Computed values

MACE-MPA-0 (machine-learned potential) gives Al8P2N3Sb3 [P3m1] a ΔHf of -0.38 eV/atom.

DFT-PBEsol gives ZnSnSb2 [I-42d] (remark: doubtful: it includes the strain energy of another functional's geometry) a ΔHf of -0.02 eV/atom.

PET-OMAD-S (machine-learned potential) gives AlIn₂P₃ [P3̄m1] a ΔHf of -0.12 eV/atom.

rVV10+SOC predicts that AlN₃W₂ [P3m1] (remark: doubtful: it includes the strain energy of another functional's geometry) has a ΔHf of -0.50 eV/atom.

SevenNet-0 (machine-learned potential) predicts that BaSr2Zr3O9 [P-3m1] has a ΔHf of -3.24 eV/atom.

rSCAN gives Pt3ZnO6 [Cmmm] a ΔHf of -0.88 eV/atom.

PET-OMat-S+D3(BJ) (machine-learned potential) gives Al3As2Sb [P3m1] a ΔHf of -0.26 eV/atom.

TPSS gives Al₂O₆PbSn [R32] (remark: doubtful: it includes the strain energy of another functional's geometry) a ΔHf of -2.09 eV/atom.

MACE-MPA-0 (machine-learned potential) gives O₈Si₂TiZr [P321] (P321-type order, 0% pairs of dissimilar atoms) a ΔHf of -3.05 eV/atom.

PET-OMAD-S (machine-learned potential) gives C₂MoTi [P3m1] a ΔHf of -0.10 eV/atom.

MACE-MPA-0+D3(BJ) (machine-learned potential) predicts that BiSScTe₂ [R3m] has a ΔHf of -0.90 eV/atom.

PBE+U gives Ca₂CoO₅Sc [Ima2] a ΔHf of -2.93 eV/atom.